First-principles data

r2SCAN meta-GGA run on K2HSCl (space group P21/m) finished: ⟨d_NN⟩ (Cl site, 9-fold coordination) = 3.264 Å